HSE06 run on LiPbCu2F7 (space group Cc) finished: magnetization M = 0.0 Bohr magnetons per atom
r2SCAN run on ZnPdCaP₂ (space group No. 119) finished: magnetization M = 0.0 Bohr magnetons per atom
r²SCAN+rVV10 run on half-Heusler SnPdZr finished: magnetization M = 0.0 Bohr magnetons per atom
r2SCAN run on ThCo2Al2 (space group I4/mmm) finished: magnetization M = 0.0 Bohr magnetons per atom